1. F interstitial at the Σ5 (210)[001] symmetric tilt grain boundary in CsCl-type NiAl, one solute atom per 0.73 nm²: r2SCAN meta-GGA (remark: not checked against measurements) segregation energy from an interstitial site in bulk NiAl (negative if bound) (most stable site) -2.04 eV